Computed values

Within r2SCAN+rVV10//rev-vdW-DF2, RhCp(CO)2 adsorbed on Rh(111) precovered with 1.9 (Cp) per nm² (1.57 nm² cell) (remark: the same calculation in rev-vdW-DF2 missed its lab check on clean surfaces; the slab's lower magnetic state isn't used) is found to have a chemisorption or physisorption energy (negative if bound) of -3.66 eV.